Q: What does r2SCAN+rVV10 give for monoclinic PaBa2Rb3Te6 (space group C2/m)?
A: The electrons per atom (filled shells, Rb 4p) is 6.0, the band centre from the valence band top (filled shells, Rb 4p) is -10.71 eV, the electrons per atom (filled shells, Ba 5p) is 6.0, the band centre from the valence band top (filled shells, Ba 5p) is -12.51 eV, the electrons per atom (filled shells, Pa 6d) is 2.8 and the electrons per atom (filled shells, Pa 5f) is 1.7.

Q: What does r2SCAN+rVV10 give for La4ScTe7 (space group Cm)?
A: The electrons per atom (filled shells, La 5d) is 1.9, the electrons per atom (filled shells, La 4f) is 0.2, the band centre from the Fermi level (filled shells, La 4f) is -2.51 eV, the electrons per atom (filled shells, Sc 3d) is 1.7, the band centre from the Fermi level (filled shells, Sc 3d) is -3.13 eV and the electrons per atom (filled shells, Te 5s) is 1.7.

Q: What does DFT-r2SCAN give for monoclinic GaKP4O12 (space group C2/m)?
A: The electrons per atom (filled shells, P 3p) is 1.1, the band centre from the valence band top (filled shells, P 3p) is -5.98 eV, the electrons per atom (filled shells, O 2p) is 5.0 and the band centre from the valence band top (filled shells, O 2p) is -3.20 eV.

Task: estimate the DFT-r2SCAN result for monoclinic Hg2Rb5F12 (space group C2/m).
Answer: electrons per atom (filled shells, Rb 4p) 6.0, band centre from the Fermi level (filled shells, Rb 4p) -8.46 eV, electrons per atom (filled shells, Hg 5d) 9.7, band centre from the Fermi level (filled shells, Hg 5d) -4.60 eV, electrons per atom (filled shells, F 2p) 5.6 and band centre from the Fermi level (filled shells, F 2p) -2.58 eV

Q: What does r2SCAN+rVV10 give for orthorhombic UTeI (space group Pmmn)?
A: The electrons per atom (filled shells, U 6d) is 2.0, the electrons per atom (filled shells, U 5f) is 3.2, the band centre from the valence band top (filled shells, U 5f) is -0.27 eV, the electrons per atom (filled shells, Te 5s) is 1.6, the band centre from the valence band top (filled shells, Te 5s) is -11.22 eV and the electrons per atom (filled shells, Te 5p) is 4.4.

Task: estimate the DFT-r2SCAN result for MgGeP2 (space group P-4m2).
Answer: electrons per atom (filled shells, Ge 4s) 1.3, band centre from the valence band top (filled shells, Ge 4s) -9.80 eV, electrons per atom (filled shells, Ge 4p) 2.4, electrons per atom (filled shells, P 3p) 4.1 and band centre from the valence band top (filled shells, P 3p) -2.54 eV

Task: estimate the r2SCAN+rVV10 result for tetragonal BiScSr (space group I4/mmm).
Answer: electrons per atom (filled shells, Sc 3d) 1.9, band centre from the Fermi level (filled shells, Sc 3d) -1.39 eV, electrons per atom (filled shells, Bi 6s) 1.7, band centre from the Fermi level (filled shells, Bi 6s) -11.47 eV, electrons per atom (filled shells, Bi 6p) 4.5 and band centre from the Fermi level (filled shells, Bi 6p) -2.99 eV

Task: estimate the r2SCAN+rVV10 result for tetragonal In2CaTe4 (space group I4/m).
Answer: electrons per atom (filled shells, In 5s) 1.1, band centre from the valence band top (filled shells, In 5s) -5.45 eV, electrons per atom (filled shells, In 5p) 1.7, electrons per atom (filled shells, Te 5s) 1.8, band centre from the valence band top (filled shells, Te 5s) -10.25 eV and electrons per atom (filled shells, Te 5p) 4.6